Crystal	Symmetry	Method	Enthalpy of formation [eV atom⁻¹]
monoclinic lead fluorosilicate	P2/c, #13	r²SCAN+rVV10	-3.2